DFT results

According to DFT-r2SCAN, MnNiSb2 (space group P-3m1) has an absorption of a small sphere in water (400 to 700 nm) of 17 μm²/μm³ and an absorption of a small sphere in water (700 to 1350 nm) of 4.9 μm²/μm³.
According to DFT-r2SCAN, CmZn3As3 (space group R-3) has a sizes of spin moments (with spin-orbit coupling, Cm) of 6.57 μB.
At the r²SCAN+rVV10 level, C8H17N3O5 (space group P2_1) shows a hole mass (along c) of 12 m_e and a hole mass (along b) of 31 m_e.
At the DFT-r2SCAN level, In3TaO7 (space group P-1) shows a bulk over shear modulus of 2.73, a longitudinal sound speed of 5.66 km/s, a transverse sound speed of 2.81 km/s, a mean sound speed of 3.15 km/s, a Debye temperature of 406 K and a minimum lattice thermal conductivity of 1.2 W/(m K).
At the DFT-r2SCAN level, Ca3Al8 (space group Immm) shows a mean Bader basin volume (Ca) of 15.0 Å³ and a mean Bader basin volume (Al) of 25.3 Å³.
At the DFT-r2SCAN level, AgInGa2 (space group P2_1/m) shows an interband ε2 (0.5 eV) of 102, an interband ε2 (0.75 eV) of 55, an interband ε2 (1 eV) of 46, an interband ε2 (1.25 eV) of 42, an interband ε2 (1.5 eV) of 36 and an interband ε2 (2 eV) of 27.
At the DFT-r2SCAN level, NaCuSe3 (space group C2/c) shows an electrons per atom (filled shells, Cu 3d) of 9.6, a band centre from the Fermi level (filled shells, Cu 3d) of -2.94 eV, an electrons per atom (filled shells, Se 4p) of 4.5 and a band centre from the Fermi level (filled shells, Se 4p) of -3.13 eV.
According to DFT-r2SCAN, UPdIn (space group P-62m) has a field gradient Vzz (In) of 5.77 ×10²¹ V/m², a field gradient's asymmetry (In) of 0.25, a quadrupole coupling size (In) of 108 MHz and a highest NQR line (In) of 17.9 MHz.
At the r²SCAN shifted to the HSE06 gap level, SrRhTeO6 (space group P-31c) shows a refractive index at 589 nm (across c) of 2.61 and a refractive index at 589 nm (along c) of 1.91.
At the DFT-r2SCAN level, La2YRh2 (space group P4/mbm) shows a states at the Fermi level per eV per atom of its element (La 5d) of 0.86, a states at the Fermi level per eV per atom of its element (La 4f) of 0.10, a states at the Fermi level per eV per atom of its element (Y 4d) of 1.07 and a states at the Fermi level per eV per atom of its element (Rh 4d) of 0.32.
According to r²SCAN+U, KCeO2 (space group R-3m) has an electrons per atom (filled shells, K 3p) of 5.9, a band centre from the valence band top (filled shells, K 3p) of -15.28 eV, an electrons per atom (filled shells, Ce 5d) of 1.2, a band centre from the valence band top (filled shells, Ce 5d) of -4.39 eV, an electrons per atom (filled shells, Ce 4f) of 1.2 and a band centre from the valence band top (filled shells, Ce 4f) of -0.49 eV.
According to DFT-r2SCAN, LaFeCoSi2 (space group I-4m2) has a field gradient Vzz (Co) of -2.47 ×10²¹ V/m², a field gradient's asymmetry (Co) of 0.00, a quadrupole coupling size (Co) of 25.1 MHz, a highest NQR line (Co) of 5.38 MHz, a field gradient Vzz (Si) of 3.54 ×10²¹ V/m² and a field gradient's asymmetry (Si) of 0.37.
According to DFT-r2SCAN, CaHf2P3 (space group P-3m1) has a mean Bader charge (Ca) of 1.41 e, a mean Bader charge (Hf) of 1.89 e and a mean Bader charge (P) of -1.73 e.
At the r²SCAN+rVV10 level, BaAu3Sb (space group Cmcm) shows an absorption of a small sphere in water (400 to 700 nm) of 21 μm²/μm³ and an absorption of a small sphere in water (700 to 1350 nm) of 4.9 μm²/μm³.
According to DFT-r2SCAN, PrOsPO (space group P4/nmm) has a states at the Fermi level per eV per atom of its element (Pr 5d) of 0.058, a states at the Fermi level per eV per atom of its element (Os 5d) of 0.51, a states at the Fermi level per eV per atom of its element (P 3p) of 0.090 and a states at the Fermi level per eV per atom of its element (O 2p) of 0.014.
At the DFT-r2SCAN level, AlSnTaO6 (space group P-31c) shows a formation energy of -2.7 eV/atom.